Computed values

| Formula | Case | Functional | Remark | Result |
|---|---|---|---|---|
| amorphous Ga₂O₃ | O atom (bonded to 3 Ga; 2.77 Å from the defect) at interstitial H (charge -1; as H on metal; nearest metals Ga at 1.6 Å, Ga at 2.0 Å, Ga at 3.1 Å, Ga at 3.6 Å and Ga at 3.6 Å) | r²SCAN | such values missed their lab check; a learned potential made the glass; usually not the lowest form at this charge | C_Q (e²qQ/h) of ¹⁷O 6.35 MHz; asymmetry parameter of the nuclear quadrupole interaction 0.55 |
| amorphous Ga-Zn oxide (Ga:Zn = 1:5) | O atom (bonded to 4 Zn; 3.71 Å from the defect) at interstitial H (charge +1; as a hydroxyl; nearest metals Zn at 2.3 Å, Zn at 2.3 Å, Zn at 2.5 Å, Zn at 2.6 Å and Zn at 2.6 Å) | r²SCAN | such values missed their lab check; a learned potential made the glass; the sign means little, as η is near 1 | C_Q (e²qQ/h) of ¹⁷O -1.56 MHz; asymmetry parameter of the nuclear quadrupole interaction 0.94 |
| amorphous Ga-Zn oxide (Ga:Zn = 2:1) | O atom (bonded to 3 Ga; 2.64 Å from the defect) (the higher in coupling of 2 such) at an O vacancy holding one H (charge +1; as H on metal; the missing O was bonded to 2 Ga and 1 Zn; nearest metals Zn at 1.7 Å, Ga at 1.8 Å, Ga at 3.1 Å, Ga at 3.3 Å and Ga at 3.3 Å) | LAK on r2SCAN geometries | such values missed their lab check; a learned potential made the glass | C_Q (e²qQ/h) of ¹⁷O 5.02 MHz |
| amorphous In-Ga-Zn oxide (In:Ga:Zn = 1:4:1) | O atom (of a hydroxyl; neighbours Ga at 1.97 Å (which has 4 O), Ga at 1.97 Å (5 O); H at 0.983 Å; 0.98 Å from the defect) at interstitial H (charge +1; as a hydroxyl; nearest metals Ga at 2.4 Å, Ga at 2.4 Å, Ga at 2.7 Å, In at 3.1 Å and Ga at 3.1 Å) | LAK on r2SCAN geometries | such values missed their lab check; a learned potential made the glass | C_Q (e²qQ/h) of ¹⁷O 7.48 MHz; asymmetry parameter of the nuclear quadrupole interaction 0.38 |